Computed values

| Crystal | Symmetry | Case | Theory | Remark | Result | lab value |
|---|---|---|---|---|---|---|
| ScWN₃ | R3c | - | HSE06 with spin-orbit coupling | - | calculated band-gap energy 2.34 eV | - |
| Ca₃Tm₂Ge₃O₁₂ garnet | - | - | HSE | 4f levels left out | calculated Eg (direct) 5.28 eV | - |
| NiPt2 | R-3m | - | r²SCAN | - | average volume per atom 14.2 Å³ per atom | - |
| Ta₄₉Ni₁₁Si₁₂ | P422 | - | r²SCAN | - | formation energy with respect to competing phases 33 meV per atom; DOS at the Fermi level 0.61 per eV per atom | - |
| CuPt-ordered In2AsP | R3m | - | r²SCAN | - | net spin moment 0.00 μB/atom | - |
| Zr₂N | P4/mmm | (001)-oriented surface | r²SCAN | - | surface energy per unit area 1.79 J m-2 | - |
| AgAuSc₂O₄ | P6̄m2 | - | r²SCAN | - | net spin moment 0.00 μB/atom | - |
| Ag₁₂Cd₁₂Ga₁₁CmTe₃₆ | Cm | - | r²SCAN+rVV10 | - | ΔHf -0.38 eV atom⁻¹ | - |
| Pt2BiSb | Pmma | - | r²SCAN+rVV10 | - | G-modulus 34 GPa; modulus of elasticity 93 GPa | - |
| Li4MgIn2GeTe4Se4 | P-42m | - | r²SCAN+rVV10 | - | calculated density 4.39 g cm⁻³; cohesive energy Ec 3.26 eV atom⁻¹ | - |
| CsBa4O4 | I4/m | - | r²SCAN | - | bulk modulus 46 GPa | - |
| LaPt₁₂ | I4/mmm | - | r²SCAN | - | average volume per atom 17.0 Å³ per atom | - |
| Ag₈CuMg₁₅Ga₇SnS₃₂ | P1 | (101)-oriented surface | r²SCAN | may be polar | surface energy per unit area 0.60 J m-2 | - |
| K2Sn2O3 | I213 | - | r²SCAN | - | calculated density 4.13 g cm⁻³; formation energy with respect to competing phases -54 meV per atom; cohesive energy Ec 3.98 eV atom⁻¹ | K2Sn2O3 (rhombohedral, R-3m): density 3.98 g/cm³ |
| CuNi₃O₇ | Cm | - | HSE | - | calculated Eg (direct) 2.51 eV; calculated density 4.06 g cm⁻³; formation energy with respect to competing phases 424 meV per atom | - |
| Zr₂Ti₆N₅ | R3̄m | - | a learned potential, on a structure that the potential relaxed and DFT didn't | - | volume after relaxation with a machine-learning interatomic potential instead of DFT 12.13 Å³ per atom; MLIP formation energy (MLIP-relaxed structure, no DFT relaxation) -1.440 eV atom⁻¹; MLIP energy above competing phases (MLIP-relaxed structure, no DFT relaxation) 81 meV per atom | - |